First-principles data

Compound	Symmetry	Case	expt.	Functional	Remark	Result
Ca$_3$LaNi$_8$	R3m, rhombohedral	neutral calcium-site vacancy (V$_{\mathrm{Ca}}$) (next to 1 Ca, 3 La and 12 Ni), 36-atom host supercell	-	r²SCAN	-	electronic density of states near the Fermi level (within about 0.4 eV) 0.791 states/eV per atom
AlB$_2$P$_2$Sb	P3m1, trigonal	-	-	HSE	-	lattice parameter along the a axis 6.219 angstrom; cell length b 3.590 angstrom; length of lattice vector c 8.952 angstrom; density 3.860 g/cm³; average nearest-neighbor distance 2.123 angstrom; ⟨d$_{NN}$⟩ for P 2.060 angstrom
La4IrSe2S	P2/m	neutral Se-on-S antisite, 32-atom cell, from the pure elements	-	r²SCAN	-	formation energy 0.40 eV
beta-MoGe2	I4/mmm	Mn substituting for Ge, 25% Mn	-	GGA-PBEsol	-	lattice parameter along the a axis 3.263 angstrom; length of lattice vector c 8.243 angstrom; average of the 10 shortest interatomic distances from the doping site 2.693 angstrom; per-atom volume change ΔV/V$_0$ -1.357 %
Hf$_2$S$_4$Se$_2$Ta	P$\bar{3}$m1, trigonal	tellurium atom occupying a sulfur lattice site (Te$_{\mathrm{S}}$) (site 1 of 2), 6.25% Te substitution	-	DFT-LDA	doubtful: the k-mesh, or the interpolation on it, may be too coarse	electronic density of states near the Fermi level (within about 0.4 eV) 0.274 states/eV per atom
Ag2Ti2HfS6	P-31m	Mg substituting for Ti, 25% Mg	-	SCAN	-	electronic density of states near the Fermi level (within about 0.4 eV) 0.445 states/eV per atom
Cd5S2Se3	Cm	Al substituting for Cd (site 4 of 5), 1 in 15	-	PBE0	-	calculated maximum gap around the Fermi energy 1.274 eV; calculated electronic gap between occupied and empty levels 0.000 eV
zinc-blende beryllium selenide	-	silver-for-beryllium substitution, substitution level 1/27	undoped BeSe (F-43m): band gap = 4.2 eV	OFR2	-	calculated maximum gap around the Fermi energy 2.437 eV; calculated electronic gap between occupied and empty levels 0.000 eV
Al$_3$B$_{10}$Mg$_2$	P6/mmm, hexagonal	silver atom occupying a magnesium lattice site (Ag$_{\mathrm{Mg}}$), 25% Ag substitution	-	r²SCAN	-	lattice parameter along the a axis 3.022 angstrom; length of lattice vector c 17.00 angstrom; average of the 12 shortest interatomic distances from the doping site 2.815 angstrom; per-atom volume change ΔV/V$_0$ 1.986 %
TiMoNi2Al4	Pmm2	neutral Al vacancy (next to 6 Al, 2 Mo, 2 Ni and 2 Ti), 32-atom cell, from the pure elements	-	r²SCAN	-	formation energy 1.97 eV
Ba$_4$CoO$_8$Ti	Cmmm, orthorhombic	-	-	GGA-PBEsol	-	E$_f$ -2.61 eV/atom
AgCl$_3$Co	Cmc2$_1$, orthorhombic	2D sheet, 2L	-	r2SCAN+rVV10	not the ground state	magnetic moment per atom 0.60 μ_B/atom
ordered HgSe$_{0.2}$Te$_{0.8}$	Cm, monoclinic	(010) surface plane, d$_{slab}$ = 9.1 Å	-	r²SCAN	doubtful: the cells may differ in a second way, such as a distortion that only some of them made, so their differences needn't come from the stated change	calculated min. direct gap 0.940 eV
ordered Hf$_{0.5}$Zr$_{0.5}$GeO$_4$	Pm, monoclinic	neutral zirconium on the hafnium site (Zr$_{\mathrm{Hf}}$), vs. pure elements, 48 atoms/cell	-	r²SCAN	doubtful: the cell isn't fully relaxed	formation energy 0.30 eV
ordered Hf$_{0.2}$Ti$_{0.8}$C	C2/m, monoclinic	(100) surface plane, d$_{slab}$ = 8.9 Å	-	HSE	-	calculated electronic band gap 0.00 eV
Co3GaAl2In	C2/m	-	-	PET-OMat-S (machine-learned potential)	-	V/N 14.2 Å3/atom